Relaxed structures from a DFT study of Bi on Si's site at the perfect 60° dislocation in Si (Fd-3m)

They can include metastable forms and reference structures, such as a clean host or a free molecule. Learned potentials proposed many of the starting structures, and made any amorphous part.

The defect in the dipole's cell (BiSi575, charge +1), relaxed in r2SCAN:
576
Lattice="18.2425 -18.9558 -1.0481 21.6862 18.9558 0.6063 0 0 15.3992" pbc="T T T"
Si 23.804 -0.391 -0.186
Si 25.939 0.46 -0.194
Si 17.62 -2.762 -0.062
Si 19.824 -16.202 0.008
Si 22.109 -15.407 0.021
Si 20.043 -6.723 0.049
Si 22.254 -5.926 0.048
Si 15.472 -3.6 0.006
Si 22.088 -3.561 -0.036
Si 24.29 -2.726 -0.018
Si 15.502 -15.417 0.065
Si 15.643 -13.07 0.134
Si 22.268 -13.041 0.07
Si 24.541 -12.285 0.111
Si 17.848 -12.245 0.087
Si 17.889 -9.888 0.106
Si 24.578 -9.894 0.108
Si 20.1 -9.086 0.081
Si 13.497 -6.835 0.144
Si 26.799 -6.695 0.122
Si 15.638 -5.952 0.086
Bi 29.154 -3.252 0.102
Si 11.298 -3.182 0.141
Si 13.539 -9.152 0.174
Si 26.835 -9.113 0.167
Si 29.094 -5.989 0.19
Si 11.339 -9.881 0.342
Si 10.892 -0.934 0.33
Si 31.873 -2.557 0.368
Si 32.306 -0.234 0.448
Si 9.128 -6.144 0.481
Si 38.805 -0.423 0.51
Si 34.572 0.438 0.515
Si 6.914 -6.784 0.603
Si 9.144 -3.859 0.587
Si 34.973 2.764 0.729
Si 4.995 -2.748 0.755
Si 30.792 3.845 0.896
Si 33.024 6.769 0.879
Si 5.438 -0.413 0.968
Si 7.712 0.307 1.037
Si 1.154 0.411 0.972
Si 30.808 6.131 1.001
Si 8.401 2.616 1.132
Si 28.597 9.866 1.14
Si 29.052 0.909 1.151
Si 28.638 3.16 1.34
Si 10.841 3.284 1.341
Si 10.841 5.737 1.295
Si 26.437 6.818 1.336
Si 13.093 9.048 1.314
Si 26.398 9.136 1.307
Si 24.306 13.067 1.348
Si 17.676 5.91 1.432
Si 24.292 5.944 1.395
Si 13.095 6.624 1.359
Si 19.887 6.709 1.431
Si 19.838 9.072 1.4
Si 15.348 9.853 1.374
Si 22.049 9.879 1.376
Si 15.405 12.247 1.372
Si 22.1 12.237 1.394
Si 17.677 13.017 1.412
Si 24.464 15.418 1.417
Si 15.62 2.722 1.494
Si 22.302 2.754 1.542
Si 17.827 3.545 1.514
Si 24.449 3.594 1.476
Si 17.853 15.385 1.462
Si 20.135 16.189 1.474
Si 13.972 -0.46 1.674
Si 20.529 -0.412 1.726
Si 16.11 0.386 1.662
Si 22.703 0.412 1.736
Si 27.155 -0.235 1.777
Si 18.764 -15.398 1.946
Si 18.746 -3.57 1.879
Si 14.373 -2.81 1.925
Si 20.927 -2.759 1.869
Si 16.529 -16.232 1.971
Si 18.93 -13.038 2.002
Si 21.168 -12.24 1.997
Si 21.215 -9.873 2.006
Si 16.794 -9.098 2.036
Si 23.452 -9.086 2.023
Si 16.734 -6.746 2.011
Si 23.409 -6.705 1.986
Si 18.917 -5.929 1.967
Si 25.645 -5.892 2.03
Si 12.362 -3.91 2.045
Si 25.483 -3.506 1.957
Si 14.577 -12.26 2.067
Si 14.61 -9.924 2.095
Si 27.971 -9.935 2.116
Si 12.434 -6.192 2.122
Si 30.249 -6.667 2.173
Si 32.535 -5.896 2.246
Si 27.655 -2.534 2.176
Si 10.236 -9.164 2.305
Si 32.715 -3.511 2.343
Si 31.179 0.72 2.273
Si 10.229 -6.864 2.366
Si 35.044 -2.758 2.364
Si 35.523 -0.421 2.445
Si 8.127 -2.953 2.546
Si 37.79 0.386 2.458
Si 5.867 -5.964 2.551
Si 5.941 -3.638 2.648
Si 33.96 3.619 2.672
Si 10.846 -0.901 2.775
Si 31.753 2.947 2.764
Si 34.056 5.949 2.775
Si 2.196 -0.399 2.898
Si 4.483 0.403 2.937
Si 8.569 -0.672 2.958
Si 4.954 2.74 2.994
Si 29.716 6.83 2.976
Si 29.698 9.132 3.036
Si 7.3 3.459 3.06
Si 7.417 5.849 3.094
Si 27.55 6.051 3.242
Si 9.707 6.587 3.199
Si 11.969 9.863 3.234
Si 25.309 9.936 3.226
Si 12.148 2.621 3.322
Si 14.287 5.87 3.306
Si 16.521 6.688 3.345
Si 23.187 6.733 3.319
Si 16.486 9.067 3.31
Si 23.137 9.086 3.294
Si 18.724 9.858 3.325
Si 18.781 12.225 3.336
Si 25.347 12.261 3.259
Si 21.02 13.029 3.33
Si 25.544 2.824 3.425
Si 14.394 3.489 3.384
Si 21.169 3.561 3.447
Si 27.643 3.725 3.371
Si 21.004 5.919 3.362
Si 21.202 15.389 3.39
Si 23.443 16.22 3.371
Si 12.688 0.302 3.502
Si 18.988 2.748 3.461
Si 17.216 -0.425 3.629
Si 19.377 0.402 3.623
Si 23.912 -0.383 3.683
Si 26.067 0.522 3.706
Si 22.082 -3.556 3.821
Si 17.628 -2.768 3.795
Si 19.827 -16.196 3.861
Si 15.471 -15.429 3.902
Si 22.108 -15.396 3.871
Si 22.271 -13.031 3.92
Si 17.841 -12.251 3.935
Si 20.098 -9.087 3.93
Si 20.043 -6.722 3.896
Si 15.637 -5.958 3.941
Si 22.255 -5.923 3.898
Si 15.483 -3.604 3.851
Si 11.22 -3.001 3.854
Si 24.289 -2.735 3.854
Si 15.631 -13.075 3.972
Si 24.544 -12.271 3.959
Si 17.886 -9.892 3.954
Si 24.588 -9.878 3.957
Si 26.845 -9.084 4.018
Si 13.51 -6.874 4.049
Si 26.831 -6.659 3.975
Si 29.08 -5.77 4.036
Si 29.077 -3.314 4.021
Si 13.543 -9.183 4.054
Si 11.337 -9.904 4.197
Si 31.515 -2.626 4.198
Si 32.074 -0.293 4.21
Si 9.137 -6.098 4.319
Si 34.417 0.417 4.328
Si 6.924 -6.757 4.445
Si 9.136 -3.8 4.41
Si 38.82 -0.429 4.37
Si 5.021 -2.749 4.621
Si 34.929 2.741 4.563
Si 33.015 6.744 4.737
Si 1.145 0.419 4.819
Si 30.801 3.789 4.773
Si 5.54 -0.425 4.859
Si 30.801 6.087 4.863
Si 7.883 0.286 4.976
Si 8.434 2.622 4.994
Si 28.601 9.891 4.984
Si 26.424 6.86 5.131
Si 26.395 9.17 5.127
Si 10.856 3.291 5.201
Si 10.847 5.74 5.152
Si 24.292 5.955 5.242
Si 13.1 6.621 5.215
Si 13.097 9.04 5.177
Si 15.349 9.852 5.228
Si 22.049 9.88 5.227
Si 15.402 12.244 5.231
Si 22.102 12.239 5.247
Si 24.312 13.063 5.21
Si 15.609 2.722 5.342
Si 28.715 2.987 5.324
Si 24.437 3.605 5.336
Si 17.673 5.907 5.284
Si 19.884 6.707 5.284
Si 19.838 9.072 5.252
Si 17.676 13.013 5.265
Si 17.868 15.378 5.33
Si 24.48 15.417 5.282
Si 20.142 16.186 5.33
Si 22.294 2.759 5.385
Si 17.822 3.54 5.365
Si 13.839 -0.505 5.496
Si 16.005 0.374 5.497
Si 20.541 -0.412 5.557
Si 22.702 0.415 5.551
Si 18.747 -3.574 5.734
Si 20.925 -2.76 5.723
Si 27.242 -0.31 5.681
Si 16.509 -16.231 5.812
Si 18.753 -15.402 5.794
Si 21.165 -12.243 5.848
Si 23.409 -6.708 5.836
Si 18.924 -5.932 5.818
Si 12.289 -3.741 5.808
Si 25.528 -3.51 5.797
Si 14.374 -2.813 5.762
Si 18.924 -13.042 5.852
Si 14.594 -12.275 5.923
Si 21.213 -9.875 5.856
Si 16.798 -9.097 5.887
Si 23.452 -9.088 5.873
Si 16.742 -6.743 5.862
Si 12.386 -6.065 5.938
Si 25.643 -5.892 5.877
Si 27.774 -2.633 5.878
Si 14.627 -9.95 5.955
Si 27.974 -9.921 5.962
Si 30.231 -6.616 5.987
Si 10.239 -9.145 6.145
Si 32.52 -5.871 6.09
Si 32.646 -3.48 6.129
Si 10.22 -6.843 6.206
Si 34.996 -2.753 6.19
Si 35.471 -0.416 6.249
Si 31.371 0.659 6.224
Si 37.759 0.387 6.286
Si 5.885 -5.959 6.407
Si 8.19 -2.953 6.419
Si 29.092 0.887 6.402
Si 5.987 -3.63 6.511
Si 34.001 3.626 6.535
Si 31.814 2.941 6.635
Si 34.073 5.951 6.63
Si 2.178 -0.394 6.729
Si 4.445 0.416 6.747
Si 4.955 2.747 6.836
Si 29.707 6.851 6.815
Si 8.772 -0.729 6.916
Si 7.301 3.477 6.9
Si 7.418 5.864 6.938
Si 29.701 9.15 6.876
Si 9.708 6.6 7.046
Si 27.572 3.896 7.133
Si 27.501 6.178 7.058
Si 23.142 9.091 7.145
Si 11.963 9.901 7.07
Si 25.328 9.911 7.086
Si 25.366 12.247 7.115
Si 12.151 2.589 7.181
Si 14.392 3.477 7.239
Si 14.285 5.861 7.161
Si 21.012 5.918 7.213
Si 16.517 6.683 7.197
Si 23.194 6.741 7.169
Si 16.484 9.063 7.162
Si 18.721 9.855 7.177
Si 18.777 12.222 7.189
Si 21.015 13.026 7.182
Si 21.197 15.385 7.243
Si 23.431 16.224 7.216
Si 18.99 2.748 7.31
Si 25.556 2.804 7.252
Si 21.172 3.558 7.299
Si 17.213 -0.421 7.444
Si 12.751 0.275 7.425
Si 23.814 -0.398 7.515
Si 19.387 0.401 7.451
Si 25.952 0.452 7.504
Si 17.614 -2.763 7.636
Si 19.825 -16.2 7.708
Si 22.11 -15.403 7.721
Si 20.042 -6.725 7.749
Si 22.252 -5.926 7.747
Si 15.467 -3.6 7.705
Si 22.093 -3.561 7.663
Si 24.3 -2.736 7.681
Si 15.484 -15.431 7.765
Si 15.636 -13.081 7.833
Si 22.273 -13.035 7.77
Si 17.842 -12.251 7.787
Si 24.547 -12.273 7.81
Si 17.887 -9.892 7.805
Si 24.591 -9.878 7.807
Si 20.098 -9.088 7.78
Si 13.497 -6.835 7.843
Si 26.84 -6.651 7.82
Si 15.637 -5.952 7.785
Si 29.096 -3.304 7.833
Si 11.299 -3.182 7.841
Si 13.538 -9.152 7.873
Si 26.848 -9.078 7.866
Si 29.092 -5.759 7.884
Si 11.339 -9.881 8.041
Si 10.893 -0.934 8.031
Si 31.541 -2.628 8.051
Si 32.233 -0.32 8.143
Si 9.129 -6.144 8.181
Si 38.802 -0.424 8.21
Si 34.509 0.401 8.214
Si 6.914 -6.784 8.303
Si 9.145 -3.859 8.287
Si 34.95 2.736 8.427
Si 5 -2.748 8.454
Si 30.793 3.845 8.594
Si 33.024 6.77 8.578
Si 5.441 -0.412 8.667
Si 7.714 0.308 8.737
Si 1.152 0.412 8.672
Si 30.809 6.131 8.699
Si 29.044 0.92 8.847
Si 8.402 2.617 8.832
Si 28.597 9.867 8.84
Si 28.637 3.168 9.037
Si 10.842 3.286 9.041
Si 10.842 5.739 8.995
Si 26.437 6.82 9.036
Si 13.089 9.057 9.013
Si 26.399 9.137 9.007
Si 24.308 13.067 9.048
Si 17.677 5.91 9.132
Si 24.291 5.948 9.091
Si 13.094 6.629 9.059
Si 19.887 6.709 9.13
Si 19.84 9.072 9.1
Si 15.344 9.86 9.074
Si 22.049 9.879 9.076
Si 22.102 12.237 9.095
Si 15.394 12.256 9.071
Si 17.668 13.021 9.112
Si 24.47 15.417 9.116
Si 15.621 2.719 9.194
Si 22.302 2.753 9.238
Si 17.826 3.545 9.214
Si 24.447 3.599 9.163
Si 17.839 15.389 9.161
Si 20.126 16.189 9.174
Si 13.972 -0.461 9.373
Si 20.527 -0.412 9.422
Si 27.179 -0.283 9.447
Si 16.11 0.384 9.361
Si 22.701 0.411 9.427
Si 18.76 -15.399 9.644
Si 18.74 -3.571 9.575
Si 25.53 -3.5 9.634
Si 14.371 -2.81 9.626
Si 20.92 -2.76 9.559
Si 16.524 -16.236 9.667
Si 18.928 -13.039 9.701
Si 21.167 -12.24 9.695
Si 21.216 -9.872 9.705
Si 16.793 -9.1 9.735
Si 23.454 -9.083 9.721
Si 16.732 -6.747 9.711
Si 23.412 -6.704 9.682
Si 18.915 -5.931 9.665
Si 25.646 -5.885 9.717
Si 12.361 -3.911 9.746
Si 27.771 -2.603 9.67
Si 14.575 -12.262 9.766
Si 14.609 -9.926 9.794
Si 27.974 -9.927 9.808
Si 30.231 -6.624 9.831
Si 12.434 -6.192 9.822
Si 32.521 -5.881 9.944
Si 10.236 -9.164 10.004
Si 32.646 -3.494 9.98
Si 34.997 -2.758 10.046
Si 31.169 0.717 9.962
Si 10.229 -6.864 10.066
Si 35.509 -0.428 10.133
Si 8.128 -2.953 10.246
Si 37.778 0.383 10.153
Si 5.867 -5.964 10.251
Si 5.943 -3.639 10.348
Si 33.956 3.616 10.369
Si 10.847 -0.902 10.475
Si 31.752 2.94 10.46
Si 34.055 5.946 10.474
Si 2.199 -0.398 10.595
Si 4.485 0.404 10.635
Si 8.57 -0.672 10.658
Si 4.956 2.741 10.693
Si 29.716 6.83 10.675
Si 29.697 9.132 10.736
Si 7.301 3.462 10.758
Si 7.419 5.853 10.791
Si 27.55 6.052 10.942
Si 9.708 6.593 10.896
Si 11.962 9.896 10.919
Si 25.31 9.935 10.926
Si 12.148 2.62 11.021
Si 14.288 5.868 11.001
Si 16.521 6.688 11.043
Si 23.188 6.732 11.018
Si 16.486 9.069 11.006
Si 23.138 9.085 10.994
Si 18.724 9.857 11.023
Si 18.78 12.225 11.031
Si 25.348 12.261 10.959
Si 21.02 13.029 11.029
Si 25.543 2.827 11.104
Si 14.395 3.487 11.082
Si 21.169 3.561 11.144
Si 27.643 3.726 11.07
Si 21.005 5.919 11.061
Si 21.206 15.388 11.082
Si 23.446 16.22 11.067
Si 12.688 0.302 11.202
Si 18.988 2.748 11.16
Si 17.216 -0.426 11.329
Si 19.377 0.401 11.32
Si 26.061 0.525 11.35
Si 23.907 -0.381 11.374
Si 22.077 -3.557 11.502
Si 17.627 -2.769 11.493
Si 24.282 -2.734 11.507
Si 19.827 -16.196 11.557
Si 15.47 -15.429 11.6
Si 22.108 -15.396 11.569
Si 22.271 -13.031 11.618
Si 17.84 -12.252 11.634
Si 20.097 -9.087 11.628
Si 20.042 -6.723 11.595
Si 15.637 -5.959 11.641
Si 22.254 -5.924 11.592
Si 15.482 -3.605 11.55
Si 29.081 -3.317 11.624
Si 11.221 -3.002 11.556
Si 15.63 -13.075 11.671
Si 24.545 -12.271 11.657
Si 17.886 -9.892 11.653
Si 24.588 -9.879 11.654
Si 26.845 -9.084 11.712
Si 13.51 -6.875 11.749
Si 26.831 -6.659 11.661
Si 29.08 -5.771 11.724
Si 13.542 -9.184 11.753
Si 11.336 -9.905 11.897
Si 31.515 -2.623 11.885
Si 32.071 -0.291 11.9
Si 9.137 -6.099 12.019
Si 34.416 0.416 12.021
Si 6.924 -6.757 12.145
Si 9.137 -3.8 12.111
Si 38.82 -0.429 12.06
Si 5.021 -2.749 12.32
Si 34.927 2.741 12.26
Si 33.013 6.742 12.436
Si 1.145 0.419 12.514
Si 30.799 3.786 12.468
Si 5.54 -0.425 12.557
Si 30.799 6.085 12.562
Si 7.883 0.286 12.675
Si 8.434 2.622 12.692
Si 28.6 9.891 12.684
Si 10.847 5.741 12.847
Si 26.425 6.858 12.832
Si 26.395 9.169 12.828
Si 10.856 3.292 12.899
Si 24.294 5.951 12.939
Si 13.101 6.621 12.905
Si 13.097 9.04 12.852
Si 15.348 9.853 12.923
Si 22.05 9.879 12.926
Si 15.401 12.247 12.918
Si 22.102 12.239 12.945
Si 24.312 13.063 12.909
Si 15.61 2.721 13.041
Si 28.715 2.982 13.025
Si 24.439 3.598 13.027
Si 17.673 5.907 12.983
Si 19.885 6.706 12.983
Si 19.838 9.071 12.951
Si 17.676 13.013 12.96
Si 17.869 15.378 12.994
Si 24.48 15.417 12.98
Si 20.143 16.186 13.015
Si 22.294 2.76 13.082
Si 17.823 3.539 13.064
Si 13.841 -0.506 13.196
Si 16.006 0.374 13.196
Si 22.7 0.417 13.244
Si 27.631 -2.563 13.33
Si 20.54 -0.412 13.255
Si 27.207 -0.244 13.34
Si 18.751 -3.574 13.432
Si 20.931 -2.759 13.415
Si 16.514 -16.228 13.508
Si 18.757 -15.401 13.492
Si 18.925 -13.041 13.55
Si 21.165 -12.244 13.546
Si 23.403 -6.712 13.533
Si 18.925 -5.931 13.517
Si 12.29 -3.742 13.509
Si 25.459 -3.521 13.467
Si 14.375 -2.813 13.463
Si 14.594 -12.275 13.622
Si 21.211 -9.876 13.555
Si 16.799 -9.096 13.586
Si 23.45 -9.092 13.57
Si 16.742 -6.743 13.561
Si 30.25 -6.658 13.649
Si 12.386 -6.066 13.638
Si 25.64 -5.903 13.564
Si 14.627 -9.95 13.654
Si 27.972 -9.929 13.655
Si 10.239 -9.146 13.845
Si 32.533 -5.882 13.79
Si 32.711 -3.49 13.777
Si 10.22 -6.844 13.905
Si 35.043 -2.753 13.872
Si 35.486 -0.41 13.937
Si 31.376 0.662 13.916
Si 37.771 0.39 13.98
Si 5.884 -5.959 14.107
Si 8.188 -2.953 14.12
Si 29.095 0.874 14.106
Si 5.985 -3.63 14.212
Si 34.002 3.627 14.233
Si 31.813 2.946 14.333
Si 34.073 5.953 14.329
Si 2.176 -0.395 14.427
Si 4.444 0.415 14.445
Si 4.953 2.745 14.534
Si 29.706 6.849 14.514
Si 8.771 -0.729 14.615
Si 7.3 3.474 14.599
Si 7.416 5.86 14.636
Si 29.7 9.149 14.576
Si 9.707 6.595 14.744
Si 27.573 3.891 14.835
Si 27.502 6.174 14.758
Si 23.142 9.088 14.844
Si 11.972 9.87 14.756
Si 25.327 9.911 14.786
Si 25.365 12.248 14.814
Si 12.151 2.589 14.88
Si 14.391 3.478 14.936
Si 14.284 5.863 14.856
Si 21.013 5.917 14.913
Si 16.517 6.683 14.894
Si 23.196 6.736 14.868
Si 16.484 9.062 14.857
Si 18.721 9.855 14.874
Si 18.778 12.222 14.884
Si 21.016 13.026 14.879
Si 21.194 15.385 14.935
Si 23.428 16.224 14.912
Si 18.991 2.748 15.01
Si 25.551 2.81 14.955
Si 21.174 3.558 14.999
Si 17.215 -0.421 15.144
Si 12.751 0.276 15.125
Si 19.389 0.401 15.152
